DFT results

InGa3Sn3 [P63/m] by r2SCAN => partial DOS of In 5s states at EF per eV and In atom 0.14, partial DOS of In 5p states at EF per eV and In atom 0.28, partial DOS of Ga 4s states at EF per eV and Ga atom 0.11, partial DOS of Ga 4p states at EF per eV and Ga atom 0.29, partial DOS of Sn 5s states at EF per eV and Sn atom 0.075, partial DOS of Sn 5p states at EF per eV and Sn atom 0.47
HfNi2Pt [P4/mmm, #123] by r2SCAN => partial DOS of Hf 5d states at EF per eV and Hf atom 0.083, partial DOS of Ni 3d states at EF per eV and Ni atom 0.15, partial DOS of Pt 5d states at EF per eV and Pt atom 0.018
La2YGaO [P4/mmm] by r2SCAN => partial DOS of La 5d states at EF per eV and La atom 0.84, partial DOS of La 4f states at EF per eV and La atom 0.12, partial DOS of Y 4d states at EF per eV and Y atom 0.75, partial DOS of Ga 4s states at EF per eV and Ga atom 0.010, partial DOS of Ga 4p states at EF per eV and Ga atom 0.22, partial DOS of O 2p states at EF per eV and O atom 0.064
Pd6PtAu [C2/m] by r2SCAN => partial DOS of Pd 4d states at EF per eV and Pd atom 1.27, partial DOS of Pt 5d states at EF per eV and Pt atom 1.41, partial DOS of Au 5d states at EF per eV and Au atom 0.37
Ca6In5Bi [Cmmm] by r2SCAN => partial DOS of Ca 3d states at EF per eV and Ca atom 0.21, partial DOS of In 5s states at EF per eV and In atom 0.063, partial DOS of In 5p states at EF per eV and In atom 0.41, partial DOS of Bi 6s states at EF per eV and Bi atom 0.042, partial DOS of Bi 6p states at EF per eV and Bi atom 0.21
Nb4W2Ga3C3 [C2/c, #15] by r2SCAN => partial DOS of Nb 4d states at EF per eV and Nb atom 0.60, partial DOS of W 5d states at EF per eV and W atom 0.71, partial DOS of Ga 4s states at EF per eV and Ga atom 0.044, partial DOS of Ga 4p states at EF per eV and Ga atom 0.14, partial DOS of C 2p states at EF per eV and C atom 0.083
La6Ir4Ag [Cmcm, #63] by r2SCAN => partial DOS of La 5d states at EF per eV and La atom 0.56, partial DOS of La 4f states at EF per eV and La atom 0.053, partial DOS of Ir 5d states at EF per eV and Ir atom 0.14, partial DOS of Ag 4d states at EF per eV and Ag atom 0.025
Ba2Ag2Au3 [Cmcm, #63] by r2SCAN => partial DOS of Ba 5d states at EF per eV and Ba atom 0.39, partial DOS of Ag 4d states at EF per eV and Ag atom 0.023, partial DOS of Au 5d states at EF per eV and Au atom 0.029
La5RhAg2 [Pnma, #62] by r2SCAN => partial DOS of La 5d states at EF per eV and La atom 1.23, partial DOS of La 4f states at EF per eV and La atom 0.12, partial DOS of Rh 4d states at EF per eV and Rh atom 0.19, partial DOS of Ag 4d states at EF per eV and Ag atom 0.060
TiMnRuGe [I-4m2] by r2SCAN => partial DOS of Ti 3d states at EF per eV and Ti atom 0.37, partial DOS of Mn 3d states at EF per eV and Mn atom 0.47, partial DOS of Ru 4d states at EF per eV and Ru atom 0.20, partial DOS of Ge 4s states at EF per eV and Ge atom 0.011, partial DOS of Ge 4p states at EF per eV and Ge atom 0.043
Y3NiRh [P21/m] by r2SCAN => partial DOS of Y 4d states at EF per eV and Y atom 0.74, partial DOS of Ni 3d states at EF per eV and Ni atom 0.34, partial DOS of Rh 4d states at EF per eV and Rh atom 0.22
Cr2P3 [C2/m, #12] by r2SCAN => partial DOS of Cr 3d states at EF per eV and Cr atom 0.24, partial DOS of P 3p states at EF per eV and P atom 0.12
Cu7Ag [P4/mmm, #123] by r2SCAN => partial DOS of Cu 3d states at EF per eV and Cu atom 0.099, partial DOS of Ag 4d states at EF per eV and Ag atom 0.059
WIrZn [P4/nmm] by r2SCAN => partial DOS of W 5d states at EF per eV and W atom 0.49, partial DOS of Ir 5d states at EF per eV and Ir atom 0.24, partial DOS of Zn 3d states at EF per eV and Zn atom 0.005
TaRh3Ga2 [P4/mmm] by r2SCAN => partial DOS of Ta 5d states at EF per eV and Ta atom 0.75, partial DOS of Rh 4d states at EF per eV and Rh atom 0.27, partial DOS of Ga 4s states at EF per eV and Ga atom 0.010, partial DOS of Ga 4p states at EF per eV and Ga atom 0.078
Pd12InSb3 [P4/mmm] by r2SCAN => partial DOS of Pd 4d states at EF per eV and Pd atom 0.34, partial DOS of In 5s states at EF per eV and In atom 0.041, partial DOS of In 5p states at EF per eV and In atom 0.18, partial DOS of Sb 5s states at EF per eV and Sb atom 0.048, partial DOS of Sb 5p states at EF per eV and Sb atom 0.67